Simulation summary

gas-phase ScBr₃···SiH(CH₃)₃ adduct formed prior to ligand exchange to ScHBr₂ and SiBr(CH₃)₃, S = 0; ωB97X-D3(BJ); r_Si–Br (bond formed during the reaction): 3.94 Å; MBO(Si–Br) for the bond formed during the reaction: 0.00